Calculated properties

| Compound | Space group | System | Method | Critical temperature for superconductivity at an electron doping concentration of 0.1 per atom [K] | Anisotropic Tc at a doping of 0.1 electrons per atom [K] | e-ph coupling parameter at an excess electron concentration of 0.1 per atom | ω_log at an electron doping of 0.1 e/atom [meV] |
|---|---|---|---|---|---|---|---|
| Y₂S₃ (yttrium sulfide) | R3̄c | carriers: electrons, per-atom: 0.1 | PBEsol | 6.3 | 6.9 | 0.71 | 15.7 |